DFT results

Calculations on α-Al(100)/orthorhombic ZnSiN₂(010) with r2SCAN+rVV10 (remark: this method failed a lab check: work of separation) yield a work of separation per unit area of 1.85 J/m^2.
With r2SCAN+rVV10, we obtain for cubic TiN(100)/zircon-type ZrSiO₄(110) a shortest nearest-neighbour distance across the interface of 2.14 angstrom and an interface dipole of -1.16 eV.
Calculations on cubic LaCd(110)/orthorhombic ScAlN₂(110) [wurtzite (10-10)] with r2SCAN+rVV10 (remark: this method failed a lab check: work of separation) yield a work of separation per unit area of 1.79 J/m^2.
With r2SCAN+rVV10 with HSE06 band edges, we obtain for R-3m TlBiS2(10-14) on F-43m InP(100), fit 4 a valence band offset ΔE_v (positive if lower in InP) of 0.0843 eV and a conduction band offset ΔE_c (positive if lower in InP) of -0.901 eV.
With r2SCAN+rVV10, we obtain for orthorhombic IrGe(101)/hexagonal BeO(10-10) (remark: this method failed a lab check: work of separation) a work of separation per unit area of 0.662 J/m^2.
Calculations on monolayer arsenene on Rh(111) with r2SCAN+rVV10 with HSE06 band edges (remark: the sheet didn't stay whole; this method failed a lab check: a barrier's change between two contacts, against spectra) yield a Schottky barrier Φ_n of 0.876 eV and a Schottky barrier Φ_p of 1.23 eV.
Calculations on hexagonal Zr₅CuBi₃ in P6₃/mcm with r2SCAN+rVV10 yield an incompressibility of 115 GPa.
With r2SCAN+rVV10 with HSE06 band edges, we obtain for Fm-3m PbS(110) on I-42d CuAlSe2(101) a valence band offset ΔE_v (positive if lower in CuAlSe₂) of 0.146 eV and a conduction band offset ΔE_c (positive if lower in CuAlSe₂) of -1.72 eV.
With r2SCAN+rVV10, we obtain for hexagonal NbN(10-11)/trigonal BaMg₂P₂(0001) (remark: this method failed a lab check: work of separation) a work of separation per unit area of 2.31 J/m^2.
With r²SCAN, we obtain for orthorhombic Bi₂GeO₅ in Cmc2₁ a ΔH_f of -1.53 eV atom⁻¹.
Calculations on α-Al(100)/orthorhombic AgCu₂PS₄(110), coincidence cell 3 with r2SCAN+rVV10 (remark: this method failed a lab check: work of separation) yield a work of separation per unit area of 0.796 J/m^2.
Calculations on the GaAs/MgSe₀.₃₁₂₅S₀.₆₈₇₅ interface, pseudomorphic on GaAs(110) with HSE06 + SOC yield a valence band offset ΔE_v (positive if lower in MgSe0.3125S0.6875) of 2.24 eV, a theoretical energy gap of GaAs of 1.30 eV and a theoretical energy gap of MgSe0.3125S0.6875 of 3.99 eV.